Simulation summary

Q: What does mBEEF give for orthorhombic Ti3B4 (Immm)?
A: The electronic DOS in a window of about ±0.4 eV centered on the Fermi energy is 0.374 states/eV per atom.